Q: What does transition-state theory on ωB97M(2)//PBE0-D3(BJ) give for the gas-phase reaction WBr6 + H2O → WBr5(OH) + HBr (remark: not checked against measurements; the barrier from the reactants' complex may be much higher)?
A: The log10 of the rate per molecule in s⁻¹ at a co-reactant partial pressure of 100 Pa and 200 °C is -5.8, the log10 of the rate per molecule in s⁻¹ at a co-reactant partial pressure of 100 Pa and 300 °C is -4.2 and the log10 of the rate per molecule in s⁻¹ at a co-reactant partial pressure of 100 Pa and 400 °C is -3.1.